Crystal & Space group & Case & Theory & Result \\
\hline
cadmium mercury zinc sulfide (CdHgZn2S4) & R3m, #160 & -4.5% [11-20] uniaxial strain & Stillinger-Weber (force field) & energy relative to the unstrained cell 12.01 meV/atom; uniaxial stress, positive in tension -3.267 GPa \\
Au3Ag2 & C2/m & -2.4% biaxial strain in the (001) plane & EAM (force field) & energy relative to the unstrained cell 8.243 meV/atom; mean in-plane stress, positive in tension -3.408 GPa \\
ordered Si0.5Sn0.25Ge0.25 & Cc, #9 & +2% [001] uniaxial strain & SevenNet-0 (machine-learned potential) & energy relative to the unstrained cell 1.946 meV/atom; uniaxial stress, positive in tension 1.264 GPa \\
AgLi2PS4 & I-42m, #121 & +2.25% [100]/[001] shear strain & PET-OMat-S (machine-learned potential) & energy relative to the unstrained cell 0.584 meV/atom; shear stress 0.403 GPa \\